Computed values

The complex of an interstitial H atom and a substitutional S_Cu defect in Cu in Fm-3m, #225 (separated by 4.00 Å, 1 host atom adjacent to both, 6 Cu around H, 108-site supercell) was studied in r2SCAN, where its V_rel(pair) − ΣV_rel(isolated defects) equals 0.0 Å³, its maximum host-atom displacement equals 0.05 Å, its net Bader charge of hydrogen equals -0.28 e, its shortest hydrogen-copper distance equals 1.82 Å, its net Bader charge of sulfur equals -0.75 e and its shortest sulfur-copper distance equals 2.52 Å.